First-principles data

| compound | symmetry | case | functional | result | measured |
|---|---|---|---|---|---|
| SeOF₂ | P1 | at 1 GPa | rVV10 | a-axis length 3.683 Å; lattice parameter b 4.392 Å; c lattice constant 4.676 Å; density ρ 3.532 g/cm3; nearest-neighbor distance averaged over all atoms 1.721 Å; shortest center-to-vertex distance in the O coordination polyhedron 1.618 Å | - |
| ordered RbAlSi₀.₅Ge₀.₅ | Amm2 | - | r²SCAN | a-axis length 11.67 Å; density ρ 2.937 g/cm3; nearest-neighbor distance averaged over all atoms 2.914 Å; average bond length from Al to its 3 closest atoms 2.464 Å | - |
| MgPtSn | F-43m | - | r²SCAN | a-axis length 6.297 Å; density ρ 8.995 g/cm3; nearest-neighbor distance averaged over all atoms 2.727 Å | - |
| Cu2P | Fm-3m | - | r²SCAN | a-axis length 5.445 Å; density ρ 6.502 g/cm3; nearest-neighbor distance averaged over all atoms 2.358 Å | Cu2P (phase not stated): density = 6.4 g/cm³ |
| YSc2AlN4 | R-3m | -1.6% biaxial strain in the (10-10) plane | HSE | a-axis length 3.193 Å; c lattice constant 30.50 Å; density ρ 4.911 g/cm3; nearest-neighbor distance averaged over all atoms 2.189 Å; shortest center-to-vertex distance in the Al coordination polyhedron 2.107 Å; longest Al–X distance (X = first-shell neighbor) 2.196 Å | - |
| Mg₂CdTe₃ (magnesium cadmium telluride) | Cc | - | r²SCAN | a-axis length 7.954 Å; lattice parameter b 13.77 Å; c lattice constant 7.961 Å; density ρ 4.394 g/cm3; nearest-neighbor distance averaged over all atoms 2.804 Å; lattice parameter β (conventional cell) 109.5 ° | - |
| NaAlAsH | P6₃mc | - | r²SCAN | a-axis length 3.985 Å; c lattice constant 10.81 Å; density ρ 2.812 g/cm3; nearest-neighbor distance averaged over all atoms 2.053 Å; shortest center-to-vertex distance in the Al coordination polyhedron 1.657 Å; longest Al–X distance (X = first-shell neighbor) 1.657 Å | - |
| CdGeN₂ | I-42d | - | r²SCAN | a-axis length 4.920 Å; c lattice constant 8.624 Å; density ρ 6.778 g/cm3; nearest-neighbor distance averaged over all atoms 1.964 Å | - |